Computed values

Crystal  Space group  Case  Functional  Remark  Result
monoclinic HfO2  P2_1/c, No. 14  pair made of a Si atom occupying a Hf lattice site and a W atom occupying a Hf lattice site, net spin 0 μB at charge +2 and 1 μB at charge +1  hybrid DFT (HSE06)  the host also self-traps holes; such energies were too low in their lab check  vertical optical emission energy, defect to valence band, charge +1 before capture 2.27 eV; vertical optical transition energy for hole ionization at q = +2 4.10 eV
w-AlN  -  Fe atom occupying an Al lattice site, net spin 4 μB at charge +1 and 5 μB at charge 0  hybrid DFT (HSE06)  such energies were too low in their lab check  vertical PL energy, conduction band electron captured by the defect at q = +1 4.54 eV; vertical optical transition energy for hole ionization at q = +1 1.05 eV
anatase TiO2  I41/amd  vanadium (V, which isn't a vacancy) on Ti's site, net spin 1 μB at charge 0 and 2 μB at charge -1  hybrid DFT (HSE06)  the host also self-traps holes; such energies were too low in their lab check  vertical optical emission energy, defect to valence band, charge -1 before capture 2.00 eV
A-La2O3  -  O self-interstitial, net spin 1 μB at charge -1 and 0 μB at charge -2  DD-r²SCAN  one charge is never the lowest (negative U); such values missed their lab check  vertical PL energy, conduction band electron captured by the defect at q = -1 2.47 eV; vertical defect-to-conduction-band transition energy, initial charge -2 5.13 eV